Simulation summary

A surface Ni atom (bonded to 4 Si, and to Xe of the adsorbate; 0.1 Å above the adsorbate-free surface's top heavy atom) beside reacted XeF2 (split into Xe (on Ni) and 2 × F (on Si)) on bare Pnma-NiSi(010) (shortest cell edge along b) (coverage 0.89 per nm²) was studied in PBEsol ΔSCF on r²SCAN+rVV10 geometries (remark: its lab check passed, but had no case like this; the thin slab distorts; the surface is metastable, as it has a lower form; its calibration, in a metal, may not carry over; other products may be lower), where its Ni 2p3/2 core-level binding energy relative to EF (calibrated against one experimental peak) equals 852.82 eV.
A surface Ni atom (bonded to 6 Al and 4 Ni, and to O of the adsorbate; 0.2 Å below the adsorbate-free surface's top heavy atom) beside reacted Cr(CO)6 (split into C5CrO5 (on Al and Ni) and CO (on Ni)) on bare NiAl (110) substrate (coverage 1.08 per nm²) was studied in r²SCAN ΔSCF on r²SCAN+rVV10 geometries (remark: its lab check passed, but had no case like this; other products may be lower), where its Ni 2p3/2 core-level binding energy relative to EF (calibrated against one experimental peak) equals 852.34 eV, its EB(Ni 2p3/2) − EB(substrate Ni 2p3/2) equals -0.53 eV, its Ni 2p3/2 initial-state shift vs. the substrate line equals -0.30 eV and its final-state component of the Ni 2p3/2 CLS (referenced to the substrate line) equals -0.23 eV.